DFT results

compound  symmetry  functional  result
Ba2FeO3F  P4/nmm  r2SCAN+U  root-mean-square displacement of barium along the c axis at 298 K 0.077 Å; 298 K rms displacement ⟨u_⊥c²⟩^(1/2) of barium atoms 0.080 Å; root-mean-square displacement of iron along the c axis at 298 K 0.078 Å; 298 K rms displacement ⟨u_⊥c²⟩^(1/2) of iron atoms 0.067 Å; root-mean-square displacement of oxygen along the c axis at 298 K 0.094 Å; 298 K rms displacement ⟨u_⊥c²⟩^(1/2) of oxygen atoms 0.085 Å
selenate jarosite KFe₃(SeO₄)₂(OH)₆  -  r2SCAN+U  root-mean-square displacement of potassium along the c axis at 298 K 0.103 Å; 298 K rms displacement ⟨u_⊥c²⟩^(1/2) of potassium atoms 0.127 Å; root-mean-square displacement of iron along the c axis at 298 K 0.092 Å; 298 K rms displacement ⟨u_⊥c²⟩^(1/2) of iron atoms 0.076 Å; root-mean-square displacement of hydrogen along the c axis at 298 K 0.182 Å; 298 K rms displacement ⟨u_⊥c²⟩^(1/2) of hydrogen atoms 0.142 Å
CaMg₂WN₄  Pmn2₁  r2SCAN  root-mean-square displacement of tungsten atoms along a at 298 K 0.056 Å; √⟨u_b²⟩ of W at 298 K 0.060 Å; root-mean-square displacement of tungsten along the c axis at 298 K 0.063 Å; root-mean-square displacement of nitrogen atoms along a at 298 K 0.077 Å; √⟨u_b²⟩ of N at 298 K 0.081 Å; root-mean-square displacement of nitrogen along the c axis at 298 K 0.086 Å
BaAl2Si2O8  P21/c  r2SCAN  root-mean-square displacement of barium atoms along a at 298 K 0.087 Å; √⟨u_b²⟩ of Ba at 298 K 0.088 Å; root-mean-square displacement of barium along the c axis at 298 K 0.103 Å; root-mean-square displacement of aluminum atoms along a at 298 K 0.075 Å; √⟨u_b²⟩ of Al at 298 K 0.072 Å; root-mean-square displacement of aluminum along the c axis at 298 K 0.077 Å
LiPr2(CN2)2F3  C2/c  r2SCAN  root-mean-square displacement of carbon atoms along a at 298 K 0.082 Å; √⟨u_b²⟩ of C at 298 K 0.089 Å; root-mean-square displacement of carbon along the c axis at 298 K 0.088 Å; root-mean-square displacement of nitrogen atoms along a at 298 K 0.092 Å; √⟨u_b²⟩ of N at 298 K 0.109 Å; root-mean-square displacement of nitrogen along the c axis at 298 K 0.107 Å
perovskite SrHfS₃  Pnma  r2SCAN  root-mean-square displacement of strontium atoms along a at 298 K 0.100 Å; √⟨u_b²⟩ of Sr at 298 K 0.111 Å; root-mean-square displacement of strontium along the c axis at 298 K 0.116 Å; root-mean-square displacement of hafnium atoms along a at 298 K 0.081 Å; √⟨u_b²⟩ of Hf at 298 K 0.080 Å; root-mean-square displacement of hafnium along the c axis at 298 K 0.085 Å
Ca5Ga2N4  Cmce  r2SCAN  root-mean-square displacement of calcium atoms along a at 298 K 0.092 Å; √⟨u_b²⟩ of Ca at 298 K 0.088 Å; root-mean-square displacement of calcium along the c axis at 298 K 0.087 Å; root-mean-square displacement of gallium atoms along a at 298 K 0.106 Å; √⟨u_b²⟩ of Ga at 298 K 0.072 Å; root-mean-square displacement of gallium along the c axis at 298 K 0.075 Å
LaGaTeO₆  P3̄1c  r2SCAN  root-mean-square displacement of lanthanum along the c axis at 298 K 0.065 Å; 298 K rms displacement ⟨u_⊥c²⟩^(1/2) of lanthanum atoms 0.086 Å; root-mean-square displacement of gallium along the c axis at 298 K 0.081 Å; 298 K rms displacement ⟨u_⊥c²⟩^(1/2) of gallium atoms 0.065 Å; root-mean-square displacement of tellurium along the c axis at 298 K 0.067 Å; 298 K rms displacement ⟨u_⊥c²⟩^(1/2) of tellurium atoms 0.058 Å
Li2CdGeS4  Pmn21  r2SCAN  root-mean-square displacement of lithium atoms along a at 298 K 0.142 Å; √⟨u_b²⟩ of Li at 298 K 0.145 Å; root-mean-square displacement of lithium along the c axis at 298 K 0.150 Å; root-mean-square displacement of cadmium atoms along a at 298 K 0.125 Å; √⟨u_b²⟩ of Cd at 298 K 0.138 Å; root-mean-square displacement of cadmium along the c axis at 298 K 0.132 Å
Ba3As2P  P-62m  r2SCAN+rVV10  root-mean-square displacement of barium along the c axis at 298 K 0.108 Å; 298 K rms displacement ⟨u_⊥c²⟩^(1/2) of barium atoms 0.107 Å; root-mean-square displacement of arsenic along the c axis at 298 K 0.106 Å; 298 K rms displacement ⟨u_⊥c²⟩^(1/2) of arsenic atoms 0.116 Å; root-mean-square displacement of phosphorus along the c axis at 298 K 0.101 Å; 298 K rms displacement ⟨u_⊥c²⟩^(1/2) of phosphorus atoms 0.122 Å
Ba6Ca2RuIr3O18  Cm  r2SCAN  root-mean-square displacement of barium atoms along a at 298 K 0.098 Å; √⟨u_b²⟩ of Ba at 298 K 0.096 Å; root-mean-square displacement of barium along the c axis at 298 K 0.115 Å; root-mean-square displacement of calcium atoms along a at 298 K 0.073 Å; √⟨u_b²⟩ of Ca at 298 K 0.073 Å; root-mean-square displacement of calcium along the c axis at 298 K 0.076 Å
LiFe2F6  P42nm  r2SCAN+U  root-mean-square displacement of lithium along the c axis at 298 K 0.117 Å; 298 K rms displacement ⟨u_⊥c²⟩^(1/2) of lithium atoms 0.131 Å; root-mean-square displacement of iron along the c axis at 298 K 0.080 Å; 298 K rms displacement ⟨u_⊥c²⟩^(1/2) of iron atoms 0.085 Å; root-mean-square displacement of fluorine along the c axis at 298 K 0.099 Å; 298 K rms displacement ⟨u_⊥c²⟩^(1/2) of fluorine atoms 0.113 Å
Na₃Ca₂BiO₆  Fddd  r2SCAN  root-mean-square displacement of sodium atoms along a at 298 K 0.101 Å; √⟨u_b²⟩ of Na at 298 K 0.123 Å; root-mean-square displacement of sodium along the c axis at 298 K 0.104 Å; root-mean-square displacement of calcium atoms along a at 298 K 0.080 Å; √⟨u_b²⟩ of Ca at 298 K 0.077 Å; root-mean-square displacement of calcium along the c axis at 298 K 0.073 Å
Tb₃FeAlS₇  P6₃  r2SCAN  root-mean-square displacement of sulfur along the c axis at 298 K 0.090 Å; 298 K rms displacement ⟨u_⊥c²⟩^(1/2) of sulfur atoms 0.090 Å
SrAgF4  I4/mcm  r2SCAN  root-mean-square displacement of silver along the c axis at 298 K 0.084 Å; 298 K rms displacement ⟨u_⊥c²⟩^(1/2) of silver atoms 0.104 Å; root-mean-square displacement of strontium along the c axis at 298 K 0.095 Å; 298 K rms displacement ⟨u_⊥c²⟩^(1/2) of strontium atoms 0.090 Å; root-mean-square displacement of fluorine along the c axis at 298 K 0.128 Å; 298 K rms displacement ⟨u_⊥c²⟩^(1/2) of fluorine atoms 0.123 Å
MnScO₃  P6₃cm  r2SCAN+U  root-mean-square displacement of manganese along the c axis at 298 K 0.053 Å; 298 K rms displacement ⟨u_⊥c²⟩^(1/2) of manganese atoms 0.072 Å; root-mean-square displacement of scandium along the c axis at 298 K 0.065 Å; 298 K rms displacement ⟨u_⊥c²⟩^(1/2) of scandium atoms 0.064 Å; root-mean-square displacement of oxygen along the c axis at 298 K 0.066 Å; 298 K rms displacement ⟨u_⊥c²⟩^(1/2) of oxygen atoms 0.075 Å
Mn₄SiO₇  P6₃  r2SCAN+U  root-mean-square displacement of manganese along the c axis at 298 K 0.076 Å; 298 K rms displacement ⟨u_⊥c²⟩^(1/2) of manganese atoms 0.077 Å; root-mean-square displacement of silicon along the c axis at 298 K 0.060 Å; 298 K rms displacement ⟨u_⊥c²⟩^(1/2) of silicon atoms 0.073 Å; root-mean-square displacement of oxygen along the c axis at 298 K 0.077 Å; 298 K rms displacement ⟨u_⊥c²⟩^(1/2) of oxygen atoms 0.086 Å
Ta₃Sb(PO₄)₆  R3  r2SCAN  root-mean-square displacement of tantalum along the c axis at 298 K 0.071 Å; 298 K rms displacement ⟨u_⊥c²⟩^(1/2) of tantalum atoms 0.072 Å; root-mean-square displacement of antimony along the c axis at 298 K 0.088 Å; 298 K rms displacement ⟨u_⊥c²⟩^(1/2) of antimony atoms 0.089 Å; root-mean-square displacement of phosphorus along the c axis at 298 K 0.087 Å; 298 K rms displacement ⟨u_⊥c²⟩^(1/2) of phosphorus atoms 0.081 Å
ordered Sc₀.₂₅Al₀.₇₅N  Cm  r2SCAN  root-mean-square displacement of scandium atoms along a at 298 K 0.065 Å; √⟨u_b²⟩ of Sc at 298 K 0.058 Å; root-mean-square displacement of scandium along the c axis at 298 K 0.058 Å; root-mean-square displacement of aluminum atoms along a at 298 K 0.061 Å; √⟨u_b²⟩ of Al at 298 K 0.060 Å; root-mean-square displacement of aluminum along the c axis at 298 K 0.059 Å
BiTiSbO₆  P312  r2SCAN  root-mean-square displacement of bismuth along the c axis at 298 K 0.085 Å; 298 K rms displacement ⟨u_⊥c²⟩^(1/2) of bismuth atoms 0.092 Å; root-mean-square displacement of titanium along the c axis at 298 K 0.096 Å; 298 K rms displacement ⟨u_⊥c²⟩^(1/2) of titanium atoms 0.066 Å; root-mean-square displacement of antimony along the c axis at 298 K 0.073 Å; 298 K rms displacement ⟨u_⊥c²⟩^(1/2) of antimony atoms 0.060 Å
MgIn₂TiO₆  R3  r2SCAN  root-mean-square displacement of oxygen along the c axis at 298 K 0.078 Å; 298 K rms displacement ⟨u_⊥c²⟩^(1/2) of oxygen atoms 0.072 Å
In₂TiO₅  Pnma  r2SCAN  root-mean-square displacement of indium atoms along a at 298 K 0.073 Å; √⟨u_b²⟩ of In at 298 K 0.063 Å; root-mean-square displacement of indium along the c axis at 298 K 0.070 Å; root-mean-square displacement of titanium atoms along a at 298 K 0.071 Å; √⟨u_b²⟩ of Ti at 298 K 0.051 Å; root-mean-square displacement of titanium along the c axis at 298 K 0.065 Å
MgNiCo₃O₈  R3̄m  r2SCAN+U  root-mean-square displacement of oxygen along the c axis at 298 K 0.078 Å; 298 K rms displacement ⟨u_⊥c²⟩^(1/2) of oxygen atoms 0.073 Å
laurionite-type Pb(OH)Br  -  r2SCAN  root-mean-square displacement of lead atoms along a at 298 K 0.143 Å; √⟨u_b²⟩ of Pb at 298 K 0.131 Å; root-mean-square displacement of lead along the c axis at 298 K 0.162 Å; root-mean-square displacement of oxygen atoms along a at 298 K 0.129 Å; √⟨u_b²⟩ of O at 298 K 0.132 Å; root-mean-square displacement of oxygen along the c axis at 298 K 0.138 Å